Compound; Symmetry; System; Theory; Remark; Result
MgZnO2; P3m1; (11-20) surface, 9.9 Å film; HSE06@PBE; -; ionisation energy 7.3 eV
CoF4Li; P21/c; Va_Li⁰ center, 36 atoms per supercell; PBE0; not the ground state; "calculated largest gap near EF 2.372 eV; calculated gap between the highest occupied and lowest unoccupied levels 2.372 eV; M_tot per cell 15 μ_B; maximum spin magnetic moment on a single atom 3.093 μ_B"